Calculated properties

scalar-relativistic r2SCAN gives an isolated neutral Mn–Au atom pair (most stable electronic state found, E = 0 for the dissociated atoms) (remark: not checked against measurements) an interaction energy (0.7 Å apart) of 743.0 eV, an interaction energy (0.8 Å apart) of 426.8 eV, an interaction energy (0.9 Å apart) of 255.2 eV, an interaction energy (1 Å apart) of 157.0 eV, an interaction energy (1.1 Å apart) of 98.80 eV and an interaction energy (1.2 Å apart) of 63.57 eV.
scalar-relativistic CCSD(T) predicts that an isolated neutral Zn–Sb atom pair (most stable electronic state found, E = 0 for the dissociated atoms) (remark: not checked against measurements) has an interaction energy (1.4 Å apart) of 27.93 eV, an interaction energy (1.5 Å apart) of 18.29 eV, an interaction energy (1.6 Å apart) of 11.97 eV, an interaction energy (1.8 Å apart) of 4.984 eV, an interaction energy (2 Å apart) of 1.952 eV and an interaction energy (2.2 Å apart) of 1.012 eV.
scalar-relativistic ωB97M-V gives an isolated pair of neutral Be and Cr atoms (lowest electronic state found, relative to the separate atoms) (remark: not checked against measurements) an interaction energy (2.2 Å apart) of -0.414 eV.
scalar-relativistic Hartree-Fock gives an isolated pair of neutral H and C atoms (lowest electronic state found, relative to the separate atoms) (remark: not checked against measurements) an interaction energy (0.25 Å apart) of 129.7 eV, an interaction energy (0.3 Å apart) of 90.46 eV, an interaction energy (0.35 Å apart) of 63.83 eV, an interaction energy (0.4 Å apart) of 45.13 eV, an interaction energy (0.45 Å apart) of 31.76 eV and an interaction energy (0.5 Å apart) of 22.07 eV.